Li3Y2PuSe6 [C2/m] / hybrid DFT (HSE06) / calculated least direct gap 2.43 eV
Ge(NH3)2F4 [P2_1/c, monoclinic] / r2SCAN+rVV10 / calculated least direct gap 6.68 eV